{"compound": "Ge1 Mg1 O4 Sn2", "system": "free-standing 2D crystal", "method": "HSE06@PBE", "remark": "doubtful", "ionization energy [eV]": 5.3}
{"compound": "scandium sesquitelluride (Sc2Te3)", "system": "free-standing 2D crystal, uniaxially strained by +2% along a shortest lattice vector", "method": "DFT (r2SCAN)", "ionization energy [eV]": 5.7}
{"compound": "Bi1 In1 Se2 Te1", "system": "free-standing 2D crystal", "method": "HSE06@PBE", "remark": "doubtful", "ionization energy [eV]": 6.2}
{"compound": "Ge1 Sb2 Se4", "system": "free-standing 2D crystal", "method": "DFT (r2SCAN)", "remark": "doubtful", "ionization energy [eV]": 5.0}
{"compound": "Al1 Ga2 In3 Se6", "system": "free-standing 2D crystal", "method": "DFT (PBEsol)", "remark": "doubtful", "ionization energy [eV]": 6.1}
{"compound": "S1 Se5 Sn3", "system": "free-standing 2D crystal", "method": "revPBE", "remark": "doubtful", "ionization energy [eV]": 5.8}
{"compound": "SnSSe", "system": "sheet, +2.4% uniaxial strain along a shortest lattice vector, other dimensions held", "method": "PBEsol+SOC", "remark": "doubtful", "ionization energy [eV]": 6.4}
{"compound": "titanium(IV) selenide (TiSe2)", "system": "free-standing 2D crystal", "method": "PBE+rVV10L", "ionization energy [eV]": 6.1}
{"compound": "germanous oxide (GeO)", "system": "free-standing 2D crystal", "method": "DFT (PBEsol)", "ionization energy [eV]": 5.6}
{"compound": "Hf1 S5 Se1 Sn2", "system": "free-standing 2D crystal, isotropic in-plane strain of -1.5%", "method": "DFT (r2SCAN)", "remark": "doubtful", "ionization energy [eV]": 6.5}
{"compound": "Cd1 O6 Pb5", "system": "free-standing 2D crystal, -0.5% in-plane uniaxial strain perpendicular to the shortest lattice vector", "method": "PW91", "remark": "doubtful", "ionization energy [eV]": 4.6}
{"compound": "Mo1 O6 W1", "system": "free-standing 2D crystal", "method": "DFT (r2SCAN)", "remark": "doubtful", "ionization energy [eV]": 9.1}
{"compound": "S4 Se2 Sn3", "system": "free-standing 2D crystal, +1.5% in-plane uniaxial strain perpendicular to the shortest lattice vector", "method": "HSE06@PBE", "ionization energy [eV]": 6.6}
{"compound": "S1 Te1 W1", "system": "free-standing 2D crystal", "method": "DFT (PBEsol)", "remark": "doubtful", "ionization energy [eV]": 5.8}
{"compound": "Mo3 S8 W1", "system": "free-standing 2D crystal", "method": "DFT (PBE)", "ionization energy [eV]": 5.9}
{"compound": "GST-124 (GeSb2Te4)", "system": "free-standing 2D crystal", "method": "DFT (PBEsol)", "remark": "doubtful", "ionization energy [eV]": 5.0}
{"compound": "La2GeBr2", "system": "sheet, +1.6% biaxial strain in its plane", "method": "DFT (PBEsol)", "ionization energy [eV]": 4.7}
{"compound": "Mo1 S4 W1", "system": "free-standing 2D crystal, +6% in-plane uniaxial strain perpendicular to the shortest lattice vector", "method": "HSE06@PBE", "ionization energy [eV]": 5.9}
{"compound": "PTeAsSe2", "system": "sheet, +1.5% uniaxial strain in its plane, at right angles to a shortest lattice vector", "method": "DFT (PBE)", "remark": "doubtful: the k-points may have missed a band edge, or a crossing of bands", "ionization energy [eV]": 4.7}
{"compound": "As1 Bi3 Se6", "system": "free-standing 2D crystal, uniaxially strained by +4.8% along a shortest lattice vector", "method": "DFT (PBE)", "remark": "doubtful", "ionization energy [eV]": 5.9}
{"compound": "In1 S1 Sb1 Te2", "system": "free-standing 2D crystal", "method": "DFT (PBE)", "remark": "doubtful", "ionization energy [eV]": 4.6}
{"compound": "antimony(III) sulfide (Sb2S3)", "system": "free-standing 2D crystal", "method": "DFT (r2SCAN)", "ionization energy [eV]": 5.5}
{"compound": "Bi3GaSe3Te3", "system": "sheet", "method": "hybrid DFT (HSE06)", "remark": "doubtful", "ionization energy [eV]": 5.9}
{"compound": "Mo3 S4 Se2", "system": "free-standing 2D crystal, isotropic in-plane strain of -0.5%", "method": "HSE06@PBE", "remark": "doubtful", "ionization energy [eV]": 6.1}